First-principles data

| Formula | Space group | Method | Largest atomic moment [μB] | Magnetisation [T] | Lead of parallel spins over the best other order [meV per magnetic atom] |
|---|---|---|---|---|---|
| F₅FeSr | C2/c | r2SCAN | 3.97 | 0.00 | -52 |